First-principles data

rock-salt ZrC, +3% uniaxial strain parallel to [001]
functional: PET-MAD-S 1.6 (machine-learned potential)
energy relative to the unstrained cell: 14.41 meV/atom
uniaxial stress, positive in tension: 11.20 GPa

Ti2BaSrO6 (No. 38)
functional: revPBE
volume: 13.2 Å³ per atom

Ru, -2.4% (10-10) biaxial strain, out-of-plane dimension fixed
functional: rSCAN
density of states within about 0.2 eV of the Fermi level: 0.738 states/eV per atom
mean Fermi velocity: 7.361 10⁵ m/s

Ga4B3Sb7 (R3m)
functional: PET-OMat-S (machine-learned potential)
bulk modulus: 58 GPa

HfZr2NbO8 (Pmm2), -1% biaxial strain in the (001) plane
functional: PBEsol
longest distance from Hf to its first shell of neighbours: 2.053 Å
strain normal to the (001) plane: 0.496 %

BiMnO3 (R3m)
functional: PBE
lattice constant a: 5.610 Å
lattice constant c: 7.143 Å
density: 7.983 g/cm³
mean distance to the nearest neighbour: 2.024 Å
shortest distance from O to its first shell of neighbours: 1.968 Å
longest distance from O to its first shell of neighbours: 2.247 Å
experiment: BiMnO3 (perovskite): density = 8.43 g/cm³ (from unit-cell volume)

Ag2CuSn (P21/m)
functional: PET-OMat-S (machine-learned potential)
volume: 17.9 Å³ per atom

Zr3Si3N8 (No. 146)
functional: PET-OMat-S+D3(BJ) (machine-learned potential)
bulk modulus: 152 GPa